Au7Co in Fm-3m, on the lattice of Ir7Co by PBEsol -> calculated VBM–CBM gap 0.00 eV